Computed values

r2SCAN meta-GGA gives HfTi3Sn2 (P3m1) a density of 8.144 g/cm³, a mean distance to the nearest neighbour of 2.783 Å, a lattice constant a of 4.809 Å and a lattice constant c of 11.39 Å.
HISS gives neodymium aluminum silicide (NdAlSi2) (No. 164) (under biaxial strain of +2.4% in the (0001) plane, other dimensions fixed) a calculated band gap of 0.00 eV.
DFT (PBEsol) predicts that cesium lead bromide (No. 63) (under uniaxial strain of +1% in the [100] direction) has an energy relative to the unstrained cell of 0.230 meV/atom and a uniaxial stress, positive in tension of 0.204 GPa.
r2SCAN meta-GGA gives Sc2Co3Ir3B4 (P6/mmm) (+2.25% shear strain between [1-100] and [0001]) a mean distance to the nearest neighbour of 2.198 Å, a shortest distance from B to its first shell of neighbours of 2.005 Å and a longest distance from B to its first shell of neighbours of 2.212 Å.
r²SCAN+rVV10 gives Ni3In intermetallic (No. 194) (12 GPa) a density of states within about 0.2 eV of the Fermi level of 0.814 states/eV per atom, a spin polarisation near the Fermi level of -63.40 % and a largest spin moment on one atom of 0.309 μB.
vdW-DF-C09 gives MnAu5Ag2 (I4/mmm) a magnetic moment of 0.54 μB/atom.
HSE06 hybrid DFT gives strontium magnesium silicide (SrMgSi) (No. 62) (under uniaxial strain of -2% in the [100] direction) a calculated band gap of 0.28 eV.
r²SCAN+D3(BJ) predicts that C6H4S4 (No. 14) (remark: doubtful) has an electron effective mass of 1.33 m_e.
r2SCAN meta-GGA predicts that LiHf2Cl6 (P-31m) (at 1 GPa) has a change in volume of -2.517 %.
r2SCAN meta-GGA gives zinc blende beryllium sulfide (biaxially strained by -2% in the (001) plane) a calculated band gap of 3.38 eV. Experimentally, unstrained BeS (F-43m) has a band gap of 5.5 eV.
r²SCAN+rVV10 gives GeSb4STe6 (P-3m1) (remark: doubtful: the gap is so narrow that the bands may be inverted) a hole mass (harmonic mean over directions) of 0.091 m_e.
r2SCAN meta-GGA predicts that barium copper phosphide (Ba2CuP2) (No. 36) (shear strain of +3% between the [100] and [001] directions) has a mean distance to the nearest neighbour of 2.664 Å, a shortest distance from P to its first shell of neighbours of 2.282 Å and a longest distance from P to its first shell of neighbours of 2.321 Å.
DSH gives Mg3HgZn4Se8 (P3m1) (-3% biaxial strain in the (0001) plane, other dimensions held) a calculated smallest direct gap of 2.033 eV.
r2SCAN meta-GGA gives MnPt3 intermetallic (No. 123) (biaxially strained by +1.6% in the (001) plane) a magnetic moment of 0.00 μB/atom. Experimentally, unstrained MnPt3 (Cu3Au type, Pm-3m) has a saturation moment per atom of 1.03 μB (77 K).
r2SCAN meta-GGA predicts that lead magnesium lanthanum oxide (PbMgLa2O5) (No. 71) has a calculated band gap of 2.03 eV.
r²SCAN+rVV10 gives ordered GeS0.25Se0.75 (No. 6) (under uniaxial strain of -2% in the [010] direction) a lattice constant a of 4.604 Å, a lattice constant b of 3.680 Å, a lattice constant c of 10.89 Å, a density of 5.035 g/cm³, a mean distance to the nearest neighbour of 2.494 Å and a shortest distance from Se to its first shell of neighbours of 2.532 Å.